PBE run on Ga4Al2SbPAs4 [C2, #5] (remark: doubtful: it includes the strain energy of another functional's geometry) finished: alloy formation enthalpy from the C2 parent compounds Ga2AlPAs2 and Ga2AlSbAs2 = 2.012 meV/atom